When Ge(111), with one H on each top Ge atom, after adsorbing 2.4 O per nm² (1.25 nm² cell) is calculated with r2SCAN+rVV10 (remark: this method missed its lab check on level shifts), the vacuum level shift relative to the unmodified surface, referenced to the electrostatic potential deep in the slab is 0.20 eV.

We ran HSE06//r2SCAN+rVV10 on the SrO-terminated (001) face of tetragonal SrTiO₃, bare to begin with, after each of 5.0 O per nm² is replaced by 2 Cl (surface area of 1.21 nm² per cell) (remark: a rebuilt layer, which a real surface needn't reach) and found that its vacuum level shift relative to the unmodified surface, referenced to the electrostatic potential deep in the slab is 3.49 eV.

When the clean rutile SnO₂(110) surface with 14.0 H nm⁻² adsorbed (surface area of 1.29 nm² per cell) is calculated with HSE06//r2SCAN+rVV10 (remark: a rebuilt layer, which a real surface needn't reach; electrons probably enter the slab's conduction band, so it's sensitive to the cell and method; sensitive to the slab's thickness), the vacuum level shift relative to the unmodified surface, referenced to the electrostatic potential deep in the slab is -2.12 eV.

We ran r2SCAN+rVV10 on initially bare hexagonal La2O3(0001), after adsorbing 11.6 HBr per nm² (1.20 nm² cell) (remark: a rebuilt layer, which a real surface needn't reach) and found that its vacuum level shift relative to the unmodified surface, referenced to the electrostatic potential deep in the slab is 2.05 eV.